Calculated properties

fluorite-type AuGa2, (111) facet, 3.5-Å-thick slab by LDA => average DOS within approximately ±0.2 eV of the Fermi level 0.372 states/eV per atom
monoclinic tellurium tetrabromide (TeBr4) (C2/c), He_i⁰ center, 30-atom cell, Te-rich growth conditions by PET-OMat-S+D3(BJ) (machine-learned potential) => defect formation energy 0.38 eV
hexagonal KHBr2 (P63/mmc), (11-20) facet, 10.2-Å-thick slab by vdW-DF-cx (remark: doubtful: it includes the strain energy of another functional's geometry) => surface energy γ 0.17 J m⁻²
rhombohedral Fe2Co2Ge (R-3m) by r2SCAN => mean atomic volume 11.6 Å^3/atom
orthorhombic Cd2ZnO3 (Imm2), Sb_Cd center, 1 of 10 replaced by HSE06 => substitutional energy 1.06 eV
monoclinic Nb2S (C2/m), (100) facet, 13.6-Å-thick slab by r²SCAN+SOC => average DOS within approximately ±0.2 eV of the Fermi level 0.494 states/eV per atom
tetragonal Hf2SiAsTe2 (P-4m2) by MVS => average DOS within approximately ±0.2 eV of the Fermi level 0.208 states/eV per atom
triclinic Ba2CoNiGa4 (P-1) by PBEsol+DMFT => computed energy gap 0.00 eV
rhombohedral IrPt3Sb8 (R-3), (0001) facet, 3.7-Å-thick slab by r²SCAN+rVV10+SOC (remark: doubtful: it includes the strain energy of another functional's geometry) => surface energy γ 0.90 J m⁻²
monoclinic CsRbSb2S4 (C2), (100) facet, 11.8-Å-thick slab by HSEsol => computed energy gap 2.47 eV
rhombohedral VFe4AlSi2 (R-3m), (11-20) facet, 7.8-Å-thick slab by r2SCAN (remark: doubtful) => electron work function 4.85 eV
BeLa3CrS7 (P63), neutral La vacancy, 24-atom cell by PBEsol+DMFT (remark: not the ground state) => highest long-lived on-site d-electron moment in the paramagnetic (PM) phase 3.042 μB, largest instantaneous d-shell magnetic moment 3.283 μB
orthorhombic MgInBr3 (Pnma), (001) facet, 15.1-Å-thick slab by PET-OMAD-S (machine-learned potential) => surface energy γ 0.07 J m⁻²
monoclinic WMoSTe3 (Pm), I_Te center (site 3 of 6), 1 of 12 replaced by r²SCAN+D3(BJ) => average DOS within approximately ±0.4 eV of the Fermi level 0.305 states/eV per atom
monoclinic Na4GaI5 (C2/m), (100) facet, 19.7-Å-thick slab by HISS (remark: doubtful: it includes the strain energy of another functional's geometry) => surface energy γ 0.27 J m⁻²
Sc3Mn2IrSnGe2 (Amm2) by PET-OMat-S (machine-learned potential) => speed of sound (shear waves, polycrystal) 2.577 km s⁻¹, Debye temperature from elastic constants 327.4 K
orthorhombic Ag2ClF2 (Fddd), (001) facet, 4.7-Å-thick slab by HSE06 => computed energy gap 0.00 eV
hexagonal Sc2GeN (P63/mmc) by r²SCAN+rVV10 => mean atomic volume 15.2 Å^3/atom
tetragonal Mg4LaGa3 (P4/mmm), V_Ga⁰ center (8-fold site), relative to the pure elements, supercell of 32 atoms by PBEsol (remark: doubtful) => defect formation energy 1.17 eV
triclinic Y3CuAl3 (P-1), Si_Al center (next to 2 Al), 1 of 12 replaced by r²SCAN+SOC => average DOS within approximately ±0.4 eV of the Fermi level 0.705 states/eV per atom
Zn2VO4 (C2/m) by PET-OMat-S (machine-learned potential) => Hill shear modulus 50.22 GPa, modulus of elasticity (Hill average) 134.5 GPa, Hill-averaged Poisson ratio 0.340, polycrystalline longitudinal elastic wave velocity vl 6.501 km s⁻¹, speed of sound (shear waves, polycrystal) 3.204 km s⁻¹, Debye temperature from elastic constants 468.9 K
ZrAu3 (Pmmn), (100) surface, 4.8 Å film by mBEEF (remark: doubtful: it includes the strain energy of another functional's geometry) => surface energy γ 1.03 J m⁻²
monoclinic ordered In0.4Al0.6P (C2), (100) facet, 4.4-Å-thick slab by PBEsol => electron affinity χ 4.04 eV
tetragonal Ti3MoFe2 (P4/mmm) by PBEsol => mean atomic volume 13.4 Å^3/atom
hexagonal VNbCSn (P-6m2) by PBEsol => E_form -0.48 eV atom⁻¹
delta-AuSn (P63/mmc), Mo_Au center, 1 of 16 replaced by PBEsol => average DOS within approximately ±0.4 eV of the Fermi level 0.445 states/eV per atom
tetragonal BeHg3S4 (I-42m), (100) facet, 5.6-Å-thick slab by r2SCAN => surface energy γ 0.62 J m⁻²
rhombohedral RaGa2Br6 (R3), two-dimensional crystal, 2 monolayers by rVV10 => cleaving energy 0.21 J m⁻²
monoclinic Cs2SnHg2Te4 (C2/m), (010) facet, 9.4-Å-thick slab by r2SCAN => VBM depth below vacuum 3.94 eV
trigonal VMo2CrN4 (P3m1) by PBEsol => mean atomic volume 9.0 Å^3/atom
monoclinic ordered In0.5Ga0.5N (Cm), As_N center (site 8 of 8), 1 of 16 replaced by AM05 (remark: doubtful: it includes the strain energy of another functional's geometry) => substitutional energy 1.96 eV
tetragonal tribarium silicate (Ba3SiO5) (I4/mcm), Ca_Ba center (10-fold site), 1 of 12 replaced by r2SCAN => unit cell dimension a 7.360 Å, c-axis length 11.12 Å, per-atom volume change ΔV/V0 0.272 %